Calculated properties

Calculations on Co6NiMnB4 [Amm2] with PBEsol yield a formation energy per atom of -0.33 eV atom⁻¹.
Calculations on ZnRuHf2 [P4/mmm] with PET-MAD-S 1.6 (machine-learned potential) yield a formation energy per atom of -0.48 eV atom⁻¹.
Calculations on Y2Ge3N4O3 [P-42_1m] with OFR2 (remark: doubtful: it includes the strain energy of another functional's geometry) yield a formation energy per atom of -1.50 eV atom⁻¹.
With LDA, we obtain for CdCuCsSeS [C2/m] a formation energy per atom of -0.71 eV atom⁻¹.
Calculations on Cr4Ru [I4/m] with MACE-MPA-0 (machine-learned potential) yield a formation energy per atom of 0.09 eV atom⁻¹.
Calculations on AuCuCs2Cl2Br4 [I4/mmm] with PET-MAD-S 1.6+D3(BJ) (machine-learned potential) yield a formation energy per atom of -1.31 eV atom⁻¹.
With PBEsol, we obtain for Sn6Cu5Co [R-3] a formation energy per atom of -0.07 eV atom⁻¹.
Calculations on Ga2TiF8 [C2/m] with PBEsol yield a formation energy per atom of -2.80 eV atom⁻¹.